[HISS] PdNi₂Al (space group #123), -1.5% axial strain along [001] at fixed cross-section (remark: doubtful: it relaxed to a cell whose proportions differ from the given one's by over 8%): average DOS within approximately ±0.2 eV of the Fermi level = 0.252 states/eV per atom, spin polarization around the Fermi energy = -34.91 %, maximum spin magnetic moment on a single atom = 0.538 Bohr magnetons, total energy per atom referenced to zero strain = 115.0 meV/atom, uniaxial stress σ (positive in tension) = 9.884 GPa
[HSE06 hybrid DFT] LiScRhAs (space group #216), using the LiScRhSb cell parameters: calculated band gap = 0.21 eV
[GGA-PBEsol] KHCl₂ (space group #140): static k value = 7.5
[HSE06 hybrid DFT] LaMnSi (space group #129) (remark: doubtful): atomic volume = 23.1 Å³ per atom
[PET-OMat-S (machine-learned potential)] LaInTe (space group #129): lowest Γ-point phonon frequency excluding acoustic modes (imaginary reported as negative) = 38.32 1/cm
[r²SCAN+SOC] BaSr3Co2Pd2N2 (space group Fmmm): average DOS within approximately ±0.2 eV of the Fermi level = 0.403 states/eV per atom
[vdW-DF-C09] La₂Al₂SeS₃ (space group #6): calculated band gap = 0.67 eV
[HSEsol] Ti2FeIr2NiAl2 (space group P-4m2) (remark: without LO-TO splitting): ω_max(Γ) = 432 1/cm